First-principles data

With DFT (r2SCAN), we obtain for GaRh6Ti (space group P4/mmm, no. 123) a shear modulus of 109 GPa, a Young's modulus of 284 GPa, a Poisson ratio of 0.31, a density of 11 g/cm³, a hydrostatic bulk modulus of 246 GPa and a universal anisotropy index of 1.1.
With DFT (r2SCAN), we obtain for Zn3V (space group P4/mmm, no. 123) a wavelength (dip in reflectance) of 400 nm and a reflectance (dip in reflectance) of 43 %.
With DFT (r2SCAN), we obtain for ZnMoZr2 (space group P4/mmm, no. 123) a nearest neighbours (Zr–Mo) of 2.86 Å and a nearest neighbours (Zr–Zn) of 2.93 Å.
With r²SCAN+rVV10, we obtain for Tl2SeBr2Cl4 (space group I4/m, no. 87) an electrons per atom (filled shells, Tl 6s) of 2.0, a band centre from the valence band top (filled shells, Tl 6s) of -3.06 eV, an electrons per atom (filled shells, Tl 6p) of 0.7, an electrons per atom (filled shells, Se 4p) of 3.1, an electrons per atom (filled shells, Br 4p) of 5.2 and a band centre from the valence band top (filled shells, Br 4p) of -1.47 eV.
With DFT (r2SCAN), we obtain for Sc3MgO (space group Cm) a nearest neighbours (Sc–O) of 2.01 Å, a nearest neighbours (Mg–O) of 2.84 Å and a nearest neighbours (Mg–Mg) of 3.13 Å.
With DFT (r2SCAN), we obtain for Ti5Cu (space group P-62m) a magnetic moment of 0.2 μB per atom.
With DFT (r2SCAN), we obtain for In7Sr2Ge (space group P-4m2, no. 115) an electrons per atom (filled shells, Ge 4p) of 2.8 and a band centre from the Fermi level (filled shells, Ge 4p) of -2.93 eV.
With r²SCAN+U, we obtain for PuAgCsCl5 (space group C2/c, no. 15) a magnetisation of 0.21 T.